Simulation summary

HfGeN$_{2}$O in Cc (-0.5% (001) biaxial strain) was studied in GW (G0W0 from r²SCAN), where its computed bandgap equals 4.91 eV.

Within GW (G0W0 from PBE), B2 InRh (+1% (110) biaxial strain) is found to have a computed bandgap of 0.00 eV.

magnesium indium selenide in P$\bar{4}$2m was studied in DFT (PBEsol), where its computed bandgap equals 1.06 eV.

As measured, unstrained Bi2S3 (Pnma) has a band gap of 1.3 eV (direct). Bi2S3 in P31c (+1.6% biaxial strain in the (0001) plane) was studied in PBEsol+D3, where its computed bandgap equals 1.05 eV.

Within GW (G0W0 from r²SCAN), BeCd3S2Se2 in R3m is found to have a computed bandgap of 2.05 eV.

Within r²SCAN+D3(BJ), LiH$_{3}$NBr in P2$_{1}$ (constrained to the LiH$_{3}$NI lattice) is found to have a computed bandgap of 4.75 eV.

Within HISS, Pd$_{8}$Co$_{2}$MnFe in P$\bar{3}$1m is found to have a computed bandgap of 0.00 eV.

NbWSi3C5 in P3m1 was studied in vdW-DF-C09, where its computed bandgap equals 0.00 eV.

C8O4Se2 in Pca21 was studied in revPBE0+SOC, where its computed bandgap equals 3.03 eV.

Within r2SCAN meta-GGA, TiV$_{4}$C$_{5}$ in R$\bar{3}$m (+1% (0001) biaxial strain) is found to have a computed bandgap of 0.00 eV.

NiZr$_{3}$O in Cmcm (+0.5% uniaxial strain parallel to [100]) was studied in EV93, where its computed bandgap equals 0.00 eV.

Within r²SCAN0, BiNa$_{6}$K$_{6}$As$_{3}$ in Cm is found to have a computed bandgap of 1.33 eV.

Within evGW0@PBEsol, CsCN5O2 in Cc (on the lattice of RbCN5O2) is found to have a computed bandgap of 6.72 eV.

AlGa$_{2}$InP$_{2}$N$_{2}$ in P2 was studied in r2SCAN meta-GGA, where its computed bandgap equals 0.00 eV.

Pd$_{2}$PtFe$_{2}$Mn in P4mm (constrained to the MnFe$_{2}$PtNi$_{2}$ lattice) was studied in HSE03, where its computed bandgap equals 0.00 eV.

Within HSE06 hybrid DFT, AgCd2AlSe4 in I-42m is found to have a computed bandgap of 1.86 eV.